Computed values

We ran r²SCAN+rVV10 on tricarbonyl(1,3-cyclohexadiene)ruthenium adsorbed on hydroxylated α-Al2O3(0001), with 15.3 bridging OH per nm² (intact molecule, surface coverage 0.73 nm^-2) (remark: not checked against measurements) and found that its adsorption energy (negative if bound) is -0.78 eV.
We ran r²SCAN on HSE06 geometries on the complex formed by Ge-site B and a Si-site vacancy in zinc blende Si₀.₅Ge₀.₅ (an ordered alloy, charge -1, spin 1, about C3v symmetry, nucleus: B with 3 Si at 2.04 Å, part of the defect, 4.22 Å from the atom with the most spin) (remark: the ground state is unsure) and found that its e²qQ/h for ¹¹B is 3.71 MHz and its atomic spin population (Voronoi partitioning) is -0.001 electrons.
We ran optB88-vdW//rev-vdW-DF2 on COOH* → CO₂* + H* on Al/Ir-terminated IrAl(110) (remark: the same calculation in rev-vdW-DF2 missed its lab check) and found that its transition-state energy relative to the adsorbed reactant is 0.86 eV.
We ran rev-vdW-DF2 on the reaction Ru(EtCp)(dmpd)* → Ru(CH3C(CH)CHC(CH2)CH3)(EtCp)* + H* on Ru(0001) precovered with 0.6 (EtCp) per nm² (1.59 nm² cell, dmpd: 2,4-dimethylpentadienyl) (remark: this method missed its lab check on clean surfaces' barriers) and found that its transition-state energy relative to the adsorbed reactant is 0.38 eV and its transition-state energy relative to that on the clean surface, both referenced to the gas phase is 0.23 eV.
We ran rev-vdW-DF2 on dissociation of adsorbed BHOC(CF₃)(CHC(CF₃)(O)) into adsorbed BOC(CF₃)(CHC(CF₃)(O)) and an adsorbed H atom on the (111) surface of Cu and found that its length of the breaking B-H bond in the transition state is 1.79 angstrom, its magnitude of the imaginary frequency at the transition state in the rigid-slab approximation is 651 cm^-1, its transition-state net Bader charge of the adsorbate is -0.45 e and its zero-point energy correction to the forward activation energy is -0.07 eV.
We ran DFT-r2SCAN on an O atom (bonded to 1 In, 1 Ga and 2 Zn; 2.91 Å from the defect) at an O vacancy holding one H (charge -1; as H on metal; the missing O was bonded to 1 In and 3 Zn; nearest metals In at 1.4 Å, Zn at 2.2 Å, Zn at 2.4 Å, Zn at 3.0 Å and In at 3.2 Å) in amorphous InGaZnO4 (remark: such values missed their lab check; a learned potential made the glass; metals trap two of the electrons, and in HSE06 such forms are almost never as stable as charge +1; includes a lasting rearrangement of the glass) and found that its electric quadrupole coupling constant C_Q of the O-17 nucleus is 3.16 MHz and its quadrupole asymmetry parameter η is 0.80.
We ran r²SCAN+rVV10 on wurtzite ZnO doped with Sc (4.17% of cation sites), charge-compensated by cation vacancies (2.08% of cation sites) (fully relaxed, single Zn₄₅Sc₂O₄₈ SQS, single domain) and found that its frozen-ion elastic constant C33 is 300 GPa.
When bis(ethylcyclopentadienyl)ruthenium adsorbed on a full inhibitor layer of bis(dimethylamino)dimethylsilane (bound by SiMe2(NMe2)2 → SiC4H12N* + C2H6N*; 1.1 per nm²) on bare TiN(100) (1.78 nm² cell, gas at 10 Pa) is calculated with transition-state theory on rev-vdW-DF2//r²SCAN+rVV10 (remark: not checked against measurements; with estimated vibrations), the log10(equilibrium coverage) of the molecularly adsorbed species at 250 °C, as a fraction of sites and with reactions neglected is -8.9.
When CoSi₂ (cobalt disilicide) [No. 225] is calculated with DFT-r2SCAN (remark: not checked against measurements), the Schottky disorder energy per formula unit, well-separated vacancies is 5.63 eV, the formation energy of a well-separated antisite pair is 2.84 eV, the Co Frenkel pair formation energy for well-separated defects is 1.44 eV and the Si Frenkel pair formation energy for well-separated defects is 4.78 eV.
When a neutral Ge atom interacting with a neutral Sb atom in vacuum (lowest-energy state found, classical scattering from the repulsive branch, Sb incident on Ge at rest, as a function of laboratory energy) is calculated with scalar-relativistic r²SCAN (remark: not checked against measurements), the nuclear contribution to the stopping cross section at 268 eV is 575 eV Å², the nuclear contribution to the stopping cross section at 803 eV is 1110 eV Å², the nuclear contribution to the stopping cross section at 2676 eV is 2080 eV Å² and the nuclear contribution to the stopping cross section at 8029 eV is 3260 eV Å².
When the bound vacancy–carbon pair in Nb (niobium metal) [No. 229] (relative to the vacancy-free host, C adjacent to 6 Nb, CH₄ as C source and H₂ as by-product) is calculated with DFT-r2SCAN (remark: not checked against measurements), the solution energy without ZPE correction is 2.71 eV and the E_sol (with ZPE) is 2.15 eV.
We ran DFT-HSE06 on Al on Si's site in α-quartz SiO2 [P3221] (charge 0, spin 1/2, about C1 symmetry, nucleus: Si with 4 O at 1.60 to 1.62 Å, 3.99 Å from the atom with the most spin) (remark: HSE06, which gave the structure, may spread the hole too far; the isotropic part lacks core polarization) and found that its ²⁹Si isotropic hyperfine coupling constant is 6.95 MHz and its ²⁹Si anisotropic HFCC A_aniso (A∥ = A_iso + 2A_aniso) is -0.65 MHz.
We ran DFT-r2SCAN on ZrO₂ (polar orthorhombic Pca2₁) doped with Mg on 3.12% of the cation sublattice and charge-balanced by vacancies on 1.56% of O sites (film constrained in plane to the (111) net of the polar phase, biaxially strained by +3%, own lowest-energy orientation, alloy modeled by one Zr₃₁MgO₆₃ SQS) (remark: not checked against measurements; the best-oriented polar phase is strongly distorted) and found that its shortest lattice parameter of the pseudocubic cell is 5.135 angstrom, its intermediate pseudocubic lattice parameter is 5.145 angstrom and its largest of the three pseudocubic cell lengths is 5.354 angstrom.
We ran r²SCAN+rVV10 on polar orthorhombic (Pca21) Hf0.5Zr0.5O2 with Ti on 12.5% of the cation sites ((111) film at 0% biaxial strain, one quasi-random Hf14Zr14Ti4O64 cell, single domain, axis 1 the long one and 3 along the polarization as counted from fluorite) and found that its clamped-ion piezoelectric stress constant e33 is 0.66 C m⁻², its relaxed-ion minus clamped-ion piezoelectric constant e33 is -2.92 C m⁻² and its frozen-ion elastic constant C33 is 442 GPa.
We ran TASK on r²SCAN geometries on Si-doped InP (F-43m, 7.3×10²⁰ cm⁻³, 3.7% of P sites substituted) (neutral dopants in a periodic supercell, lattice constants fixed at the undoped r2SCAN+rVV10 values, without SOC) (remark: the same calculation in HSE06 missed its lab check) and found that its absorption-edge blueshift is 0.229 eV, its hole effective mass from the plasma frequency is 0.510 m_e and its bare plasma energy is 1.40 eV.
We ran scalar-relativistic ωB97M-V on an isolated pair of neutral C and Ti atoms (lowest electronic state found, head-on collision, by centre-of-mass energy) (remark: not checked against measurements) and found that its internuclear separation at closest approach for E = 1000 eV is 0.3262 angstrom and its internuclear separation at closest approach for E = 3000 eV is 0.1984 angstrom.
We ran dielectric-dependent range-separated hybrid r²SCAN on isolated Bi adatom on an unsupported 1T-PtS₂ monolayer and found that its lowest-energy charge state for a mid-gap Fermi level is 0.00 e, its upper end of the range of stable charges is 1 e and its most negative thermodynamically stable charge is -1 e.
We ran DFT-HSE06 on interstitial Al in In4AsP3 [P-43m] (an ordered alloy) (remark: a lower state may be missing; this method missed its lab check on levels) and found that its ZPL position for hole capture by a center of charge +2 is 0.70 eV.
When a free-standing (001) film of 6 cation layers cut from polar orthorhombic (Pca21) Hf0.5Zr0.5O2 (polar axis c, Hf and Zr in alternate planes, 1×2 cell, with 2 × (OH⁻ added on the positive face and H⁺ added on the negative face), doped with 1 Ti for Hf per 53 Å² cell, dopants in the middle layers) is calculated with r²SCAN+rVV10 (remark: not checked against measurements), the mean effective coordination number (ECoN) of Ti is 5.1, the mean Ti–ligand bond length is 1.971 angstrom, the ⟨q_Bader⟩ of Ti is 2.33 e and the average change in bond vectors far from the dopants is 0.02 angstrom.
When H–acac bond cleavage in adsorbed Hacac to give acac* and H* on the (111) face of Ir (Hacac: acetylacetone (enol), acac: acetylacetonate) is calculated with RPBE//rev-vdW-DF2 (remark: the reactant is unbound in this method, so this means little), the transition-state energy relative to the adsorbed reactant is 0.54 eV.
When Sn-doped InP (F-43m, 3.1×10²⁰ cm⁻³, 1.56% of In sites substituted) (neutral dopants in a periodic supercell, lattice constants fixed at the undoped r2SCAN+rVV10 values, without SOC) is calculated with LAK on r²SCAN geometries (remark: the same calculation in HSE06 missed its lab check; the sampled k-points may miss some valleys), the blue shift of the absorption edge of the undoped host at the same electron concentration in jellium is 0.806 eV, the optical mass of the pristine host at the same free-electron density with compensating jellium is 0.280 m_e and the unscreened plasma energy ħω_p of the undoped host at the same electron density in jellium is 1.23 eV.
When Sn-doped antipolar orthorhombic Pbca ZrO₂ with 6.25% of the cation sites occupied by Sn (zero pressure, one Zr₃₀Sn₂O₆₄ SQS) is calculated with DFT-PBEsol (remark: not checked against measurements), the relative energy with respect to the ferroelectric Pca2_1 phase is -9.9 meV per formula unit.
When the gas-phase reaction InH2(OSiMe3) → InH2 + OSiMe3 is calculated with a collision-limit estimate on ωB97M-V//PBE0-D3(BJ) (remark: not checked against measurements), the upper-limit estimate of log10(k∞ / s⁻¹) at T = 200 °C is -26.1, the upper-limit estimate of log10(k∞ / s⁻¹) at T = 300 °C is -18.3 and the upper-limit estimate of log10(k∞ / s⁻¹) at T = 400 °C is -12.9.
When BBr₃ on W(110) is calculated with r²SCAN+rVV10//rev-vdW-DF2 (remark: the same calculation in rev-vdW-DF2 missed its lab check on binding energies; some starts fell apart, so it may be short-lived), the adsorption Gibbs free energy ΔG_ads(T, p) at T = 200 °C and p = 10 Pa, harmonic approximation is 0.31 eV, the adsorption Gibbs free energy ΔG_ads(T, p) at T = 300 °C and p = 10 Pa, harmonic approximation is 0.57 eV and the adsorption Gibbs free energy ΔG_ads(T, p) at T = 400 °C and p = 10 Pa, harmonic approximation is 0.81 eV.